Calculated properties

According to r2SCAN meta-GGA, H solute atom at the [11̄0]-axis Σ3 symmetric tilt CSL boundary on the (111) plane of bcc Mo (one solute atom per 0.69 nm²) (remark: not checked against measurements) has a segregation energy to the free surface from an interstitial site in bulk molybdenum, solute left where cleavage leaves it (negative if bound) of -1.24 eV.